First-principles data

Compound & Symmetry & Method & Interband ε2 at 3 eV & Interband ε2 at 5 eV \\
\hline
IrRhScTi & F4̄3m & r2SCAN & 15 & 14 \\